Crystal	Symmetry	Case	Functional	Remark	Result
short-circuited W(110)/wurtzite Al0.67Sc0.33N(0001)/W(110) capacitor	-	10-cation-layer monodomain film, minority cations ordered in zigzag chains, sharp interfaces, bcc W electrodes strained to the film lattice	TASK on r2SCAN+rVV10 geometries	not checked against measurements	internal electric field along the film normal (positive along the polarization) 2.5 MV/cm
P on Si's site near the interface of SiO2 on Si0.75Ge0.25(001) strained to Si	-	distance to interface 1 = 1.1 Å, in a-SiO2, O coordination number 4	HSE06	one site in one model; this method missed its lab check	one third of the trace of the 73Ge hyperfine tensor A, atom with the most spin, charge state 0 -88.8 MHz
bare amorphous Al2O3 substrate	-	C atom (bonded to 3 H and Al, and to Al of the surface) of intact adsorbed AlMe3, coverage 0.90 × 10¹⁴ cm⁻²	PBEsol ΔSCF on r2SCAN+rVV10 geometries	not checked against measurements; one small patch, and a learned potential made the glass; at best metastable, as a reacted form is lower	C 1s binding energy shift relative to C bonded to 3 H and Al in gas-phase trimethylaluminum 0.42 eV
indium at the coherent interface between copper (111) and bilayer hexagonal BN	-	1 solute per 0.66 nm², 1:1 surface unit cell match, twist angle 0°, BN strain 0.7% and 0.7%	RPBE+D4	the same calculation in r2SCAN missed its lab check; an idealized interface, with no sites tried inside the BN	Rice-Wang change in work of separation per solute atom, solute on the Cu fracture surface (negative if embrittling) -0.46 eV
a-Si2N2O with 1.7 NH2/nm², 3.4 OH/nm² and 3.4 NH/nm²	-	C atom (bonded to 2 H and 2 C; one of 2 alike) of intact adsorbed butanal, coverage 0.85 × 10¹⁴ cm⁻²	PBEsol ΔSCF on r2SCAN+rVV10 geometries	its lab check passed, but had no case like this; one small patch, and a learned potential made the glass; the surface is metastable, as it has a lower form	binding energy E_b of the carbon 1s level with respect to the vacuum level of the surface without adsorbates (calibrated to one measured line) 290.08 eV
reaction Al(N(CH3)2)3* → Al(N(CH3)2)2* + N(CH3)2* on Al-terminated θ-CuAl2(001) precovered with 8.2 Cl per nm²	-	slab area 1.83 × 10⁻¹⁴ cm² per cell	rev-vdW-DF2	this method missed its lab check on clean surfaces' barriers; the surface itself rearranges; the layer rearranges into a higher form than its reference, and a lower one may exist; getting through the layer probably has a higher barrier; only an estimate, as no saddle converged	forward barrier E_a,fwd, referenced to the adsorbed reactant 1.22 eV; transition-state energy relative to the gas-phase reactant 0.50 eV
amorphous In-Ga oxide (In:Ga = 2:1)	-	O atom (bonded to 2 In and 2 Ga; 2.52 Å from the defect) at an O vacancy holding two H (charge 0; as two H on metals; the missing O was bonded to 2 In and 2 Ga; nearest metals In at 1.9 Å, Ga at 2.1 Å, In at 2.1 Å, Ga at 2.9 Å and Ga at 3.4 Å)	r²SCAN	not checked against measurements; a learned potential made the glass; includes a lasting rearrangement of the glass; with the core hole its sign may differ	O 1s binding energy shift in the initial-state approximation, relative to the O mean in the pristine film 0.59 eV; initial-state O 1s core-level binding energy shift relative to the same atom in the defect-free structure 0.20 eV
In-substituted polar orthorhombic ZrO2 with In on 6.25% of cation sites and 1.56% of the O sites vacant to compensate it	-	ε = +2% (biaxial), (001) film, Zr30In2O63 SQS supercell, uniform P reversal, oxygen moving across the cation planes via a Pbcm structure	HSE06 on r2SCAN+rVV10 geometries	not checked against measurements	activation barrier for ferroelectric switching 188.8 meV per formula unit
gas-phase dissociative ionization e⁻ + LaH(iPr)2 → LaH(iPr) + iPr⁺ + 2 e⁻	-	-	ωB97M-V//ωB97X-D3(BJ)	not checked against measurements	thermodynamic threshold energy at 0 K 9.82 eV
ZrC	Fm-3m	Mo on Zr's site	optB86b-vdW on r2SCAN geometries	not checked against measurements	dissolution energy of Mo with elemental bulk Mo and Zr as reference states 1.95 eV
RuSi (ruthenium monosilicide)	Pm-3m	vacancy-mediated migration of La, occupying the Si lattice site, associated with a missing Si atom	RPBE on r2SCAN geometries	not checked against measurements	binding energy of the solute–vacancy pair (positive values mean binding) 0.12 eV
bare Ru(0001)	-	band of the bend of CH bonded to two C and two Ru (mixed with the bend of CH bonded to two C and Ru; the higher in wavenumber of 2 such; one mode per cell) at the reacting site before the step C5H5* → C5H4* + H* (earlier: Cp is adsorbed alone), 1.0 nm² cell	r2SCAN+rVV10	-	participation of the named motion in the band 50 %
interstitial O near the interface of Si2N2O on Si(001)	-	0.6 Å into the Si from interface 2, bonded to 2 Si at charge 0, bonded to 2 Si at charge -2	HSE06	one site in one model; its rebonding leaves an atom further out short of a bond; the defect moves or rebonds away from this site	total spin magnetization in charge state -2 0.00 Bohr magnetons; d_min of the O atom (bond to Si, q = -2) 1.649 Å; IAO partial charge on O (charge state -2) -0.91 e
HfO2 (hafnium dioxide)	Pca21	Zr replacing Hf, charge -1, spin 1/2, about C1 symmetry, nucleus: Zr with 7 O at 2.10 to 2.29 Å, part of the defect and with the most spin	DD-PBE0 on HSE06 geometries	the electron may be partly the host's own	spin-up minus spin-down electron count in the atom's Voronoi cell 0.464 electrons
HfO2/SiO2 on Si(001)	-	Si atom (bonded to 1 O at 1.68 Å and 3 Si at 2.39 to 2.54 Å; 1.3 Å from the defect's centre; 0.4 Å into the Si from the Si/SiO2 interface at the channel's lower face) at an O vacancy (charge 0; 0.2 Å into the Si from the Si/SiO2 interface at the channel's lower face) in a stack	r2SCAN ΔSCF on HSE06 geometries	atoms' shifts narrowly missed their lab check; one small model of the interface; the frozen core made Si's shifts 12% too large in test molecules	ΔBE(Si 2p) vs. the interior mean of defect-free Si 1.30 eV
slab model of the orthorhombic Pca21 Hf0.5Zr0.5O2 (011) surface (free-standing, 8 cation layers)	-	polar axis: c, cation order: alternating Hf/Zr planes, biaxial strain: -1.5%, adsorbates: none	r2SCAN on r2SCAN+rVV10 geometries	not checked against measurements	energy of the bulk counterpart under the same strain above the strain-free bulk P21/c phase 78.8 meV per cation
O-vacancy–2H complex near the interface of an Al2O3 overlayer on Al0.25Ga0.75N(0001)	-	0.8 Å inside the a-Al2O3 layer, measured from interface 1 with the Ga-face (0001) of Al0.25Ga0.75N	HISS	one site in one model; shallow levels aren't counted; the passivant doesn't stay bonded at the defect; includes a wider rearrangement of the stack; its depth differs with its charge	energetically favoured charge state with E_F at the top of the Al0.25Ga0.75N valence band 4 e; stable defect charge state at E_F = E_C of Al0.25Ga0.75N 0.00 e
a-In–Ga–Zn–O with cation ratio In:Ga:Zn = 1:4:1	-	O atom (bonded to 3 Ga; 3.10 Å from the defect) (the higher in shift of 2 such) at interstitial H (charge -1; as H on metal; nearest metals Ga at 1.7 Å, Ga at 1.8 Å, Ga at 2.6 Å, Zn at 2.7 Å and In at 3.1 Å)	r²SCAN	not checked against measurements; a learned potential made the glass; usually not the lowest form at this charge; without the cell's charged background, about 0.2 eV higher per unit of positive charge; with the core hole its sign may differ	O 1s binding energy shift in the initial-state approximation, relative to the O mean in the pristine film 0.45 eV; initial-state O 1s core-level binding energy shift relative to the same atom in the defect-free structure -0.05 eV
gaseous Nb(OEt)5	-	name: pentaethoxoniobium	G0W0@ωB97X-D3(BJ)//ωB97X-D3(BJ)	not checked against measurements	electron binding energy of occupied level 7, numbered downward from the highest with degenerate levels taken together 11.4 eV; electron binding energy of occupied level 8, numbered downward from the highest with degenerate levels taken together 13.0 eV; electron binding energy of occupied level 9, numbered downward from the highest with degenerate levels taken together 13.3 eV; electron binding energy of occupied level 10, numbered downward from the highest with degenerate levels taken together 13.5 eV; electron binding energy of occupied level 11, numbered downward from the highest with degenerate levels taken together 14.0 eV; electron binding energy of occupied level 12, numbered downward from the highest with degenerate levels taken together 14.3 eV
monoclinic gallia	-	defect pair of an O-site vacancy and Al replacing Ga, 6 O around the Ga site (mean 2.00 Å) and 3 Ga around the O site (mean 1.87 Å), M = 1 μ_B for charge +1, 0 μ_B for charge 0, charge +1 in its metastable form	HISS	one charge is never the lowest (negative U); the pair isn't bound at some charges; the host also self-traps holes; such values missed their lab check	vertical photoluminescence energy for hole capture at charge 0 1.27 eV; E_opt (vertical), hole photoionization to the valence band from charge +1 4.30 eV
pristine (001) facet of C54-type TiSi2	-	C atom (bonded to 3 H and N) of intact adsorbed MeNH2, coverage 0.64 × 10¹⁴ cm⁻²	r2SCAN ΔSCF on r2SCAN+rVV10 geometries	not checked against measurements; the thin slab distorts; the surface is metastable, as it has a lower form	core-level C 1s binding-energy shift (relative to C bonded to 3 H and N in gaseous MeNH2, after adding the adsorbate-free surface's work function) -1.14 eV; initial-state part of the C 1s shift (relative to C bonded to 3 H and N in gaseous MeNH2, after adding the adsorbate-free surface's work function) 1.22 eV; final-state (screening) part of the C 1s shift (relative to C bonded to 3 H and N in gaseous MeNH2, after adding the adsorbate-free surface's work function) -2.36 eV
amorphous Ga-Zn mixed oxide with a molar Ga-to-Zn ratio of 5:1	-	O atom (neighbours Ga at 1.84 Å (which has 4 O), Ga at 1.85 Å (4 O), Ga at 2.02 Å (4 O)), quenched structure 5, no defects, broadening of 1 eV, energy axis shifted so the ZnO peak matches experiment	r2SCAN with a full core hole	such values missed their lab check; a learned potential made the glass	photon energy at which the O K-edge absorption cross section first reaches 0.25 Mb 532.66 eV; E_centroid (O K-edge XAS, 528–548 eV) 538.72 eV; energy position of peak 1 of 3 in the O K-edge X-ray absorption near-edge structure 534.1 eV; energy of the 2nd of 3 peaks in the O K-edge XANES 536.9 eV; energy of the 3rd of 3 absorption maxima at the oxygen K edge 545.3 eV
MoF5 adsorbed on the Si-terminated (110) face of Mo3Si after preadsorption of 5.9 CH3 species per nm²	-	slab area 1.35 × 10⁻¹⁴ cm² per cell	rev-vdW-DF2	this method missed its lab check on clean surfaces; the layer rearranges into a higher form than its reference, and a lower one may exist; an adsorbed state may be short-lived	ΔE_ads relative to the clean surface (positive = weaker adsorption) 0.91 eV
amorphous Ga-Zn mixed oxide with a molar Ga-to-Zn ratio of 1:2	-	Zn atom (bonded to 4 O; 3.55 Å from the defect) at an O vacancy holding two H (charge +2; as one H on metal and a hydroxyl; the missing O was bonded to 1 Ga and 3 Zn; nearest metals Zn at 1.7 Å, Zn at 2.0 Å, Zn at 2.9 Å, Ga at 3.0 Å and Zn at 3.1 Å)	HSE06 on r2SCAN geometries	such values missed their lab check; a learned potential made the glass; includes a lasting rearrangement of the glass	nuclear quadrupole coupling constant C_Q of ⁶⁷Zn -44.7 MHz